DFT results

| Compound | Symmetry | Case | Method | Remark | Result |
|---|---|---|---|---|---|
| chalcostibite copper antimony disulfide | - | -2.4% biaxial strain in the (001) plane, other dimensions held | WC | - | strain-induced change in total energy 11.23 meV atom⁻¹; average in-plane normal stress (+ tensile, − compressive) -3.887 GPa |
| MgHgZnSe₃ (magnesium mercury zinc selenide) | P3m1, trigonal | -3% biaxial strain in the (11-20) plane | LDA | - | strain-induced change in total energy 12.01 meV atom⁻¹; average in-plane normal stress (+ tensile, − compressive) -2.487 GPa |
| In₄As₂PSb | I4̄, tetragonal | +1% biaxial strain in the (001) plane | PBEsol | - | strain-induced change in total energy 1.203 meV atom⁻¹; average in-plane normal stress (+ tensile, − compressive) 0.669 GPa |
| wurtzite BeO | P63mc | +2.4% uniaxial strain along [1-100] | SevenNet-0 (machine-learned potential) | - | strain-induced change in total energy 4.235 meV atom⁻¹; σ (uniaxial, tension positive) 8.005 GPa |
| B4 magnesium selenide | - | +1.2% biaxial strain in the (11-20) plane | PBEsol | - | strain-induced change in total energy 1.462 meV atom⁻¹; average in-plane normal stress (+ tensile, − compressive) 0.786 GPa |
| AlB₃N₄ | Pm, monoclinic | -1.5% uniaxial strain along [001] | rev-vdW-DF2 | - | strain-induced change in total energy 1.675 meV atom⁻¹; σ (uniaxial, tension positive) -4.506 GPa |
| hexagonal boron nitride | - | +3% shear strain between [11-20] and [1-100] | LDA | - | strain-induced change in total energy 8.548 meV atom⁻¹; shearing stress (τ) 10.47 GPa |
| 3R-molybdenum disulfide | R3m, rhombohedral | +3% uniaxial strain along [0001], other dimensions held | GFN1-xTB (tight binding) | doubtful: it relaxed to a cell whose proportions differ from the given one's by over 8% | strain-induced change in total energy 3.106 meV atom⁻¹; σ (uniaxial, tension positive) 1.714 GPa |